Simulation summary

alpha-Al2O3 [R-3c], C on Al's site next to Cl on O's site, charge 0, atom: C with 2 O at 1.39 to 1.41 Å, 1 Cl at 2.01 Å and 1 Al at 2.17 Å, part of the defect
functional: r²SCAN ΔSCF
remark: such values missed their lab check
C 1s initial-state CLS vs. C_Al (q = +1): -3.84 eV

hydroxylated monoclinic HfO2(001), with 7.6 bridging OH per nm², C atom (in C5HF6O2; bonded to O and 2 C; one of 2 alike) of reacted hexafluoroacetylacetone (enol) (split into C5HF6O2 (on Hf) and H (on O)), coverage 0.95 per nm²
functional: r²SCAN ΔSCF on r²SCAN+rVV10 geometries
remark: not checked against measurements; other products may be lower
initial-state part of the C 1s shift (relative to C bonded to O and 2 C in gaseous Hhfac, a mean over 2 such atoms): -0.64 eV

Mo(110) with half a monolayer of O adsorbed at three-fold hollows in a (2×1) pattern, C atom (bonded to H, 2 C and Co; one of 5 alike) of intact adsorbed CoCp(CO)2, adsorbed at a surface density of 0.89 × 10¹⁴ per cm²
functional: r²SCAN ΔSCF on r²SCAN+rVV10 geometries
remark: not checked against measurements
initial-state part of the C 1s shift (relative to C bonded to H, 2 C and Co in gaseous CoCp(CO)2, after adding the adsorbate-free surface's work function): 0.79 eV

amorphous InGaZnO4 with 6.9 OH per nm², C atom (in a molecule with no bond to the surface; bonded to 3 H and Si; one of 3 alike) of intact adsorbed SiMe3(NMe2), coverage 0.86 per nm²
functional: r²SCAN ΔSCF on r²SCAN+rVV10 geometries
remark: not checked against measurements; one small patch, and a learned potential made the glass; the surface is metastable, as it has a lower form
C 1s core-electron binding-energy shift excluding final-state relaxation, relative to C coordinated by 3 H and Si in gas-phase SiMe₃(NMe₂): 0.16 eV